Simulation summary

Calculations on double perovskite Cs2AgInBr6 with PET-MAD-S 1.6 (machine-learned potential) yield a wavenumber of the lowest-lying optical phonon at the Brillouin zone centre (negative if imaginary) of -27.57 cm-1.
With DFT (PBE), we obtain for a two-dimensional (2D) nanosheet of VO2 a wavenumber of the lowest-lying optical phonon at the Brillouin zone centre (negative if imaginary) of -206.1 cm-1.
Calculations on tetragonal Li3La (space group P4/mmm) with PET-OMat-S (machine-learned potential) yield a wavenumber of the lowest-lying optical phonon at the Brillouin zone centre (negative if imaginary) of -65.92 cm-1.
With DFT (PBE), we obtain for ZrSiO4 (space group Cmmm) a wavenumber of the lowest-lying optical phonon at the Brillouin zone centre (negative if imaginary) of 144.3 cm-1 and an average electronic part of the relative permittivity of 4.571. In the lab, ZrSiO4 (phase not stated) shows an electronic permittivity of 3.8 (refractive index squared).
With PET-OMat-S (machine-learned potential), we obtain for tetragonal Ca2TiFeO6 (space group P4/mmm) a wavenumber of the lowest-lying optical phonon at the Brillouin zone centre (negative if imaginary) of -92.24 cm-1.
With DFT (PBEsol), we obtain for cubic LiGa3 (space group Pm-3m) (on the lattice of LiAl3) a wavenumber of the lowest-lying optical phonon at the Brillouin zone centre (negative if imaginary) of 94.08 cm-1.
With AM05, we obtain for wurtzite GaAs (+2.4% uniaxial strain along [0001]) a wavenumber of the lowest-lying optical phonon at the Brillouin zone centre (negative if imaginary) of 58.78 cm-1.
Calculations on cubic HfPtSi (space group F-43m) (on the lattice of TiPtSi) with DFT (PBE) yield a wavenumber of the lowest-lying optical phonon at the Brillouin zone centre (negative if imaginary) of 212.6 cm-1, an average electronic part of the relative permittivity of 14.63, an isotropically averaged refractive index n(λ → ∞) of 3.825 and an optical birefringence (extraordinary minus ordinary) of 0.000.